DFT results

| formula | symmetry | system | functional | remark | result |
|---|---|---|---|---|---|
| TaW2MoAs4 | Amm2 | - | OFR2 | - | mean density of states in a window of roughly ±0.2 eV centred on E_F 0.408 states/eV per atom |
| CsAcSeTe | R3m | - | DFT-r2SCAN | - | heat of formation -1.94 eV atom⁻¹ |
| TlAuI2 | C2/m | uniaxial strain ∥ [001]: +0.5% | SCAN+rVV10 | - | cell volume per atom 40.0 Å³ per atom |
| AgAlGeSe4 | I-4 | - | DFT-HSE06 | - | m_h* (harmonic average over directions) 1.087 m0 |
| Sr4Ag3AuP2Sb2 | Imm2 | - | PET-OMAD-S (machine-learned potential) | - | heat of formation -0.77 eV atom⁻¹ |
| AgRuGa | Pmmm | - | DFT-PBEsol | - | calculated bandgap 0.00 eV |
| TiCuGaAl | Pmmm | at the lattice parameters of HfCuGaAl | DFT-HSE06 | - | calculated bandgap 0.00 eV |
| LiBiOSe | P4/nmm | - | DFT (LDA) | - | heat of formation -1.26 eV atom⁻¹ |
| In4P3Sb | Amm2 | - | MN15 | doubtful: the run may have ended in a false, metastable or unconverged electronic or spin state | calculated bandgap 0.41 eV |
| ZrNbSe4 | I-4m2 | - | DFT-PBEsol | - | mean density of states in a window of roughly ±0.2 eV centred on E_F 0.392 states/eV per atom; G_VRH 45.18 GPa; E_Hill 109.2 GPa; elastic constant C11 234.9 GPa; elastic constant C12 24.43 GPa; elastic constant C13 13.26 GPa |
| Cu2Ga2SeTe3 | C2 | -2.4% (001) biaxial strain | DFT-HSE06 | - | cell volume per atom 25.5 Å³ per atom |
| ZnIn3SbTe4 | P1 | on the lattice of ZnIn3AsTe4 | DFT-PBEsol | - | wavenumber of the lowest-lying optical phonon at the Brillouin zone centre (negative if imaginary) 51.01 cm^-1 |